Computed values

BeTe(110)/Bi interface | r2SCAN | interface energy: 0.64 J/m²
Sb2AsS2(20-1) [C2/m]/GeTe(100) [Fm-3m] junction | r2SCAN+rVV10 | work of separation: 0.40 J/m² | shortest distance across: 3.19 Å | interface dipole: 0.10 eV
Pn-3m SiC2N4(110) on F-43m ErAuSn(110) | r2SCAN+rVV10 with HSE06 band edges (remark: 4f levels left out) | valence offset (film less substrate): -2.99 eV | conduction offset (film less substrate): 2.54 eV
Pt(001) contact on GaN(0001) with N replaced by S at the interface, 0.71×10¹⁴ per cm² | r2SCAN (remark: the reference site may not be converged; an idealized interface; this method failed its lab check on Si and Ge) | segregation energy (from the interior of GaN): -1.65 eV
Fd-3m PrMg2(111) on R-3 MgPSe3(0001) | r2SCAN+rVV10 (remark: this method failed a lab check: work of separation) | work of separation: 2.31 J/m²
BN(110) (zinc blende structure)–Zn(0001) interface | r2SCAN+rVV10 (remark: this method failed its lab check) | work of separation: 0.45 J/m² | work of adhesion (at most twice the metal's surface energy): 0.45 J/m² | contact angle: 102 degrees
Ti3Al(0001) [P6_3/mmc]/SiO2(101) [P4_12_12] junction | r2SCAN+rVV10 | shortest distance across: 1.98 Å | interface dipole: -1.75 eV
KTaO3/SrZrO3 interface (substrate: KTaO3(001)) | a dielectric-dependent hybrid with spin–orbit coupling (remark: this method failed a lab check: barrier for electrons) | electron barrier from the first layer into the second: 1.910 eV
LuVO4(110) [I4_1/amd]/ZrS3(001) [P2_1/m] junction | r2SCAN+rVV10 | work of separation: 0.25 J/m² | shortest distance across: 2.89 Å | interface dipole: 0.36 eV
YOF(0001) (rhombohedral oxyfluoride structure)–Ru(0001) interface | r2SCAN+rVV10 | spacing: 2.34 Å
I4/mcm Ta2Si(101) on Pnnm Bi2O2S(110) | r2SCAN+rVV10 (remark: this method failed a lab check: work of separation) | work of separation: 2.14 J/m²
Pm-3m Ti3AlN(110) on C2/m AlWO4(20-1) | r2SCAN+rVV10 | shortest distance across: 2.11 Å | interface dipole: -2.12 eV
MgAu(110) [Pm-3m] contact on BAs(110) [F-43m] | r2SCAN+rVV10 with HSE06 band edges (remark: this method failed a lab check: a barrier's change between two metals on one substrate) | electron barrier: 1.50 eV | hole barrier: 0.25 eV
MgWO4(−111) (wolframite structure)–Ag(111) interface | r2SCAN+rVV10 with HSE06 band edges | electron barrier: 0.79 eV
Pt in place of Ti at the interface of C54-TiSi2(311) on Si(111), 1.3×10¹⁴ per cm² | HSE06 (remark: another sort of site lies lower; the contact is strongly strained; an idealized interface; the same calculation in r2SCAN failed its lab check) | segregation energy (from the interior of C54-TiSi2): -1.49 eV
CdTe(001)/CoAl interface | r2SCAN | interface energy: 1.15 J/m²
HfN(100) [Fm-3m] contact on NaYS2(10-11) [R-3m] | r2SCAN+rVV10 with HSE06 band edges (remark: this method failed a lab check: a barrier's change between two metals on one substrate) | electron barrier: 0.23 eV | hole barrier: 2.95 eV
diamond(100)/ScPd interface | r2SCAN | interface energy: 2.78 J/m²
ZnSe(001)/Yb3Si5 interface | r2SCAN with HSE06 band edges (remark: this method failed a lab check: a barrier's change between two contacts on one III–V crystal; this method failed a lab check: a barrier's change between two nitrides or other such compounds on Si or Ge) | electron barrier: 0.73 eV | hole barrier: 1.56 eV
amorphous Lu0.6Y0.4O1.29N0.14 on 4H-SiC | r2SCAN (remark: a learned potential made the glass) | insulator density: 7.503 g/cm³ | insulator's optical permittivity: 3.956
AlAsP (43.75% P)/InAlAs (25% In) interface (substrate: GaAs(001)) | HSE06 with spin–orbit coupling | electron barrier from the first layer into the second: 0.274 eV | hole barrier from the first layer into the second: -0.397 eV | theoretical first layer's gap: 1.914 eV | theoretical second layer's gap: 1.791 eV
P-3m1 Ge2As2Te5(0001) on Pnma CaH2(001) | r2SCAN+rVV10 | work of separation: 0.35 J/m² | shortest distance across: 2.78 Å | interface dipole: 0.23 eV
Cd deposited on amorphous HfSiO4 | r2SCAN (remark: a learned potential made the glass) | work function of the parted electrode: 3.826 eV | unrelaxed work of separation: 0.290 J/m²
Si2CN4(100) [Aea2]/In2O3(100) [Ia-3] junction | r2SCAN+rVV10 | work of separation: 1.73 J/m² | shortest distance across: 1.57 Å | interface dipole: -0.04 eV